palladium selenite (PdSeO3) (P21/m, No. 11), palladium self-interstitial (Pd_i) by r²SCAN+rVV10 with HSE06 band edges -> ε(2+/1+) − E_v 0.04 eV, E_c − ε(2+/1+) 2.80 eV, ε(1+/0) − E_v 1.15 eV, E_c − ε(1+/0) 1.69 eV, ε(0/1-) − E_v 2.46 eV, E_c − ε(0/1-) 0.38 eV
Y2OS2 (P21/c, No. 14), chromium atom occupying an yttrium lattice site (Cr_Y), site 4e at 0.36 0.55 0.25, in the growth that favours it most by r²SCAN with HSE06 band edges (remark: further charges may be stable) -> defect formation energy of the +4 charge state for E_F at the valence band edge 0.46 eV, defect formation energy of the +3 charge state for E_F at the valence band edge 0.21 eV, defect formation energy of the +2 charge state for E_F at the valence band edge 0.38 eV, defect formation energy of the +1 charge state for E_F at the valence band edge 1.17 eV, defect formation energy of the 0 charge state for E_F at the valence band edge 1.81 eV, defect formation energy of the -1 charge state for E_F at the valence band edge 3.45 eV
eta-Cu2In (P63/mmc), (21-31) surface, ending in half a plane of Cu over In by r2SCAN meta-GGA -> mean in-plane tensile surface stress 2.2 N/m
magnesium oxide (MgO) (Fm-3m, No. 225), oxygen self-interstitial (O_i), in the growth that favours it most by r²SCAN with HSE06 band edges (remark: further charges may be stable) -> defect formation energy of the +1 charge state for E_F at the valence band edge 2.89 eV, defect formation energy of the 0 charge state for E_F at the valence band edge 3.76 eV, defect formation energy of the -1 charge state for E_F at the valence band edge 8.82 eV, defect formation energy of the -2 charge state for E_F at the valence band edge 13.80 eV
HfZrO4 (Pc), F on O's site next to Ga on Hf's site, an ordered alloy by r2SCAN meta-GGA -> metastable ε(0/1-) − E_v 4.39 eV
InGeS3 (C2/m, No. 12) by r²SCAN+rVV10 -> computed monolayer band gap 1.22 eV, computed monolayer direct band gap 1.51 eV
2H-tin disulfide, antimony atom occupying a tin lattice site (Sb_Sn), in the growth that favours it most by r²SCAN+rVV10 with HSE06 band edges -> defect formation energy of the +1 charge state for E_F at the valence band edge -1.05 eV, defect formation energy of the 0 charge state for E_F at the valence band edge 0.48 eV, defect formation energy of the -1 charge state for E_F at the valence band edge 2.22 eV
chalcopyrite CuBSe2, antisite boron on the selenium sublattice (B_Se), in the growth that favours it most by r²SCAN with HSE06 band edges (remark: further charges may be stable) -> defect formation energy of the +1 charge state for E_F at the valence band edge 2.83 eV, defect formation energy of the 0 charge state for E_F at the valence band edge 3.09 eV, defect formation energy of the -1 charge state for E_F at the valence band edge 3.18 eV, defect formation energy of the -2 charge state for E_F at the valence band edge 4.86 eV, defect formation energy of the -3 charge state for E_F at the valence band edge 6.64 eV
La21Mn8Sn7C12 (100) (Fm-3m, No. 225), terminated by half a plane of C over La5Sn5 by r2SCAN meta-GGA -> workfunction 3.16 eV
vanadium(V) oxide (V2O5) (Cmcm, No. 63), interstitial lithium (Li_i) by HSE06 hybrid DFT -> ε(1+/0) − E_v 2.94 eV, E_c − ε(1+/0) 0.76 eV
As2Se3 (P-3m1) by r²SCAN+rVV10 -> energy cost of exfoliation per unit area (ΔE_exf) 19.9 meV/Å², per-atom exfoliation energy 49 meV atom⁻¹, E_exf (lower-energy stacking) 20.9 meV/Å², ionization potential (IP) of the isolated layer 5.49 eV
Ba2Sc2(B2O5)(BO3)2 (C2/c, No. 15), neutral boron vacancy (V_B), site 8f at 0.05 0.33 0.91, B-rich by r2SCAN meta-GGA -> E_form 8.06 eV
Fe6AlSi (001) (P4/mmm, No. 123), terminated by 2 Fe over FeSi and, on the other side, terminated by FeAl over 2 Fe by r2SCAN meta-GGA -> averaged surface energy E_surf 2.34 J/m2, mean tensile surface stress τ (in-plane average) 2.1 N/m
Mg3ZnO4 (Cmmm), Li on Mg's site, site 2a at 0 0 0 by r²SCAN with HSE06 band edges (remark: further charges may be stable) -> ε(0/1-) − E_v 1.19 eV, E_c − ε(0/1-) 4.10 eV
In0.933Y0.067N (P63mc, No. 186), random solid solution by r2SCAN meta-GGA -> average nearest-neighbor distance d(In–N) 2.17 Å, average nearest-neighbor distance d(Y–N) 2.24 Å
Ca2LaIr (Cmcm) by r²SCAN+rVV10 -> ΔH_f -0.40 eV atom⁻¹